Formula	System	Method	Remark	Thermodynamic charge-state transition energy (+1/0) measured from the valence band top of amorphous InGaZnO4 [eV]
O vacancy near the amorphous SiO2/amorphous InGaZnO4 interface (model 2)	0.5 Å from interface 2 on the amorphous InGaZnO4 side	HISS	one site in one model; a metastable level in HSE06; the same calculation in HSE06 missed its lab check	2.29